{"formula": "Sn4Ge4SeTe7", "sg": "Cm, no. 8", "case": "under biaxial strain of -0.75% in the (100) plane", "xc": "PBEsol", "volume [Å³ per atom]": 28}
{"formula": "rock-salt cadmium selenide", "case": "under uniaxial strain of +1.2% in the [111] direction", "xc": "PBEsol", "remark": "doubtful", "density of states within about 0.2 eV of the Fermi level [states/eV per atom]": 0.169}
{"formula": "lithium manganese arsenate", "sg": "Pnma, no. 62", "xc": "PET-OMat-S (machine-learned potential)", "remark": "not the ground state", "volume [Å³ per atom]": 12}
{"formula": "Sn5Ge4Si", "sg": "Cm, no. 8", "case": "under uniaxial strain of +2% in the [010] direction", "xc": "revTPSS", "volume [Å³ per atom]": 29}
{"formula": "ScInN2", "sg": "P3m1, no. 156", "xc": "PBEsol", "energy of formation [eV per atom]": -0.9}
{"formula": "In2GaAlSe6", "sg": "R3, no. 146", "xc": "PBEsol", "volume [Å³ per atom]": 23}
{"formula": "SiWO5", "sg": "Pmmm, no. 47", "case": "P = 8 GPa", "xc": "SevenNet-l3i5 (machine-learned potential)", "volume [Å³ per atom]": 12}
{"formula": "Cd2ZnS2Se", "sg": "Imm2, no. 44", "case": "under biaxial strain of -2.4% in the (010) plane", "xc": "PBEsol", "volume [Å³ per atom]": 23}
{"formula": "GaAl2F9", "sg": "P4/mmm, no. 123", "case": "ε = -1.5% along [110], all other strain components zero", "xc": "SevenNet-l3i5 (machine-learned potential)", "energy relative to the unstrained cell [meV/atom]": 1.883, "uniaxial stress, positive in tension [GPa]": -3.212}
{"formula": "Ge8S2Se3Te3", "sg": "Pmm2, no. 25", "xc": "SevenNet-0 (machine-learned potential)", "volume [Å³ per atom]": 25}
{"formula": "HfTiGeSi3", "sg": "C2, no. 5", "case": "under biaxial strain of -1.2% in the (001) plane", "xc": "PET-MAD-S 1.6 (machine-learned potential)", "energy relative to the unstrained cell [meV/atom]": 3.575, "mean in-plane stress, positive in tension [GPa]": -3.192}
{"formula": "tin sesquioxide", "sg": "P21/c, no. 14", "xc": "r²SCAN", "volume [Å³ per atom]": 14}
{"formula": "arsenic", "case": "sheet, uniaxial strain of +3% in the sheet plane, transverse to the shortest primitive vector, no Poisson relaxation", "xc": "HSE06", "theoretical band gap [eV]": 0.9}
{"formula": "ScCu2InO4", "sg": "C2/m, no. 12", "xc": "r²SCAN", "volume [Å³ per atom]": 13}
{"formula": "ZnSiSb2", "sg": "R3m, no. 160", "xc": "PBE", "density of states within about 0.2 eV of the Fermi level [states/eV per atom]": 0.225, "mean Fermi velocity [10⁵ m/s]": 4.490, "shear modulus (Hill average) [GPa]": 17.89, "Young's modulus (Hill average) [GPa]": 47.55, "elastic constant C11 [GPa]": 71.85, "elastic constant C12 [GPa]": 46.93}
{"formula": "rock-salt PbTe", "sg": "Fm-3m", "case": "-2% biaxial strain in the (001) plane", "xc": "PBE0", "theoretical band gap [eV]": 1.6, "lab value": "unstrained PbTe (Fm-3m): band gap = 0.32 eV (298 K)"}